DFT results

Q: What does rev-vdW-DF2 give for CH3C(O)NC adsorbed on Cu(111)?
A: The shortest C–Cu bond length between adsorbate and surface is 1.96 Å, the shortest O–Cu bond length between adsorbate and surface is 2.05 Å, the largest C-N bond length inside the adsorbate is 1.37 Å, the r(C–C) within the adsorbate is 1.50 Å, the largest C-H bond length inside the adsorbate is 1.10 Å and the intramolecular C–O bond length of the adsorbed species is 1.26 Å.